Co randomly substituted for Si in cubic CoSi2 (#225) (defect concentration 9% on the Si sublattice, 5.8 per 100 sites overall, FM starting configuration) was studied in GGA-PBEsol, where its minimum Co–Co nearest-neighbor distance equals 2.25 Å, its d_min(Co–Si) equals 2.25 Å and its minimum Si–Si nearest-neighbor distance equals 2.61 Å.